Simulation summary

MgCuVO4 in Cmcm, orthorhombic; DFT-r2SCAN; energy of formation: -2.28 eV/atom
Nb5Fe in P4/mmm, tetragonal, (001) in-plane biaxial strain of +1.6%; DFT-r2SCAN; lattice constant a: 3.294 Å; lattice constant c: 9.521 Å; density: 8.362 g/cm³; mean distance to the nearest neighbour: 2.804 Å; shortest distance from Fe to its first shell of neighbours: 2.760 Å; longest distance from Fe to its first shell of neighbours: 2.760 Å
RhAg2 in I4/mmm; r2SCAN+rVV10; theoretical band gap: 0.00 eV
PtZn3 in P6_3/mmc, hexagonal; OFR2; volume: 13.8 Å³/atom
RuCu3 in Cmmm; optB86b-vdW; density of states within about 0.2 eV of the Fermi level: 0.382 states/eV per atom
TiNiAl2 in Cmcm, orthorhombic; DFT (LDA); volume: 13.8 Å³/atom
Sc2ZnO4 in R3m, rhombohedral; DFT-PBEsol; volume: 12.1 Å³/atom
Cd2Zn2S3Te in Amm2, orthorhombic, under 4 GPa pressure; rMGGAC; theoretical band gap: 1.28 eV